Computed values

Within r²SCAN+rVV10, FeNbGe (P-62m) is found to have a hyperbolic window width ΔE of 0.00 eV, a CIELAB chroma C*ab of 4, a L* of 78, a redness (a*) of 1, a b* value of 4 and a smallest eigenvalue of the plasma frequency tensor of 1.42 eV. Within r2SCAN meta-GGA, β-Pd3Mg (Pm-3m) is found to have a hyperbolic window width ΔE of 0.00 eV, a CIELAB chroma C*ab of 1.5, a L* of 81, a redness (a*) of 0.00, a b* value of -1 and a smallest eigenvalue of the plasma frequency tensor of 6.10 eV. MoSi2-type CuZr2 was studied in r2SCAN meta-GGA, where its hyperbolic window width ΔE equals 0.00 eV, its CIELAB chroma C*ab equals 6, its L* equals 81, its redness (a*) equals -3, its b* value equals -5 and its smallest eigenvalue of the plasma frequency tensor equals 3.50 eV. Within r2SCAN meta-GGA, Ti2Hf2N3 (C2/m) is found to have a hyperbolic window width ΔE of 0.00 eV, a CIELAB chroma C*ab of 5, a L* of 75.8, a redness (a*) of -1, a b* value of -5 and a smallest eigenvalue of the plasma frequency tensor of 3.26 eV. AlZnNi3Y (P-62m) was studied in r2SCAN meta-GGA, where its hyperbolic window width ΔE equals 0.00 eV, its CIELAB chroma C*ab equals 11, its L* equals 83, its redness (a*) equals -1, its b* value equals 11 and its smallest eigenvalue of the plasma frequency tensor equals 2.09 eV. HfSb (Cmcm) was studied in r2SCAN meta-GGA, where its hyperbolic window width ΔE equals 0.00 eV, its CIELAB chroma C*ab equals 2, its L* equals 75, its redness (a*) equals 1, its b* value equals 2 and its smallest eigenvalue of the plasma frequency tensor equals 2.20 eV. ReMo2V (Immm) was studied in r2SCAN meta-GGA, where its hyperbolic window width ΔE equals 0.00 eV, its CIELAB chroma C*ab equals 3, its L* equals 79.3, its redness (a*) equals 2, its b* value equals -2 and its smallest eigenvalue of the plasma frequency tensor equals 6.97 eV. Within r²SCAN+rVV10, Dy4SnTe3 (I4/mmm) is found to have a hyperbolic window width ΔE of 0.00 eV, a CIELAB chroma C*ab of 1, a L* of 65, a redness (a*) of -1, a b* value of 1 and a smallest eigenvalue of the plasma frequency tensor of 3.88 eV. Sn2NiSc3 (Pnma) was studied in r²SCAN+rVV10, where its hyperbolic window width ΔE equals 0.00 eV, its CIELAB chroma C*ab equals 2, its L* equals 74, its redness (a*) equals 1, its b* value equals 2 and its smallest eigenvalue of the plasma frequency tensor equals 1.07 eV. Within r2SCAN meta-GGA, Ca3Cu2Al7 (R-3m) is found to have a hyperbolic window width ΔE of 0.00 eV, a CIELAB chroma C*ab of 1, a L* of 82, a redness (a*) of 0.00, a b* value of 1 and a smallest eigenvalue of the plasma frequency tensor of 3.54 eV. Within r2SCAN meta-GGA, Sn2CuNiLa (P4/nmm) is found to have a hyperbolic window width ΔE of 0.00 eV, a CIELAB chroma C*ab of 3, a L* of 72, a redness (a*) of 0.00, a b* value of 3 and a smallest eigenvalue of the plasma frequency tensor of 3.96 eV. Mg4Ni (I4/m) was studied in r²SCAN+rVV10, where its hyperbolic window width ΔE equals 0.00 eV, its CIELAB chroma C*ab equals 3, its L* equals 88, its redness (a*) equals -3, its b* value equals -2 and its smallest eigenvalue of the plasma frequency tensor equals 4.94 eV.